compound & space group & system & functional & remark & result \\
\hline
Pd3AgSe6 & R3 & neutral Se antisite on the Pd site (Se_Pd) (site 2 of 3), 40-atom cell, from the pure elements & r²SCAN & doubtful & defect formation enthalpy ΔHf 1.96 eV \\
ZrCoNiZn & F-43m & - & r²SCAN & - & heat of formation -0.26 eV atom⁻¹ \\
(11-20)-oriented Pd3Ge4 surface & R-3m & 3.9 Å film & r²SCAN & doubtful & electronic density of states near the Fermi level (within about 0.2 eV) 0.460 states/eV per atom \\
HoFe3B2 & P6/mmm & - & PBEsol+DMFT & - & largest long-lived d-shell local moment in the paramagnetic state 0.654 μ_B; highest instantaneous on-site magnetic moment of the d electrons 1.819 μ_B; quasiparticle mass enhancement 1.851 \\
Ag2CuSn & P4/mmm & - & TM & - & electronic density of states near the Fermi level (within about 0.4 eV) 0.314 states/eV per atom \\
NbWSe3Te & P3m1 & neutral Te vacancy (site 2 of 2), 48-atom cell, from the pure elements & LDA & doubtful: it includes the strain energy of another functional's geometry & defect formation enthalpy ΔHf 2.64 eV \\
WVS3Se & P3m1 & Sb replacing S (Sb_S) (site 1 of 6), 1 in 18 & BEEF-vdW & - & electronic density of states near the Fermi level (within about 0.4 eV) 0.356 states/eV per atom; spin polarization near the Fermi level -27.43 %; total spin moment ms of the cell 5.577 μ_B; max. atomic spin moment ms 0.905 μ_B \\
(101)-oriented Nb4CoAs surface & P4/mcc & 5.9 Å film & vdW-DF-C09 & - & work function Φ 3.73 eV \\
YPt2Al3 & P-3m1 & neutral Y-on-Pt antisite, 54-atom cell & r²SCAN & - & electronic density of states near the Fermi level (within about 0.4 eV) 0.347 states/eV per atom \\
CoGa4Al & I4/mcm & Pb replacing Al (Pb_Al), 1 in 4 & LDA & doubtful: it includes the strain energy of another functional's geometry & ΔE_sub 1.56 eV \\
FrRb2Br3 & P-3m1 & - & GGA-PBEsol & - & hole effective mass mh* harmonically averaged over directions 1.490 m_e; shear modulus (VRH average) 6.28 GPa; modulus of elasticity (Hill average) 16.25 GPa; elastic stiffness constant C11 20.89 GPa; elastic stiffness constant C12 7.38 GPa \\
Ta2NbV3N6 & P-6 & neutral vacancy on the N sublattice (v_N), 36-atom cell, from the pure elements & r²SCAN+SOC & doubtful: it includes the strain energy of another functional's geometry & defect formation enthalpy ΔHf 3.59 eV \\